First-principles data

With r2SCAN+D3(BJ)-ATM, we obtain for trigonal InGaSSe (space group P3m1) an effective mass of electrons of 0.18 m_e.

With rVV10, we obtain for a 2D form of monoclinic ZrSn2S2Se4 (space group Cm) (layer number N = 1) (remark: doubtful: the gap is so narrow that the bands may be inverted) an effective mass of electrons of 0.53 m_e.

Calculations on monoclinic CdSn5Te5S (space group Cm) with r2SCAN (remark: doubtful: the gap is so narrow that the bands may be inverted) yield an effective mass of electrons of 0.24 m_e.

With r2SCAN+D4, we obtain for monoclinic CdZn3S2Se2 (space group Cm) an effective mass of electrons of 0.15 m_e.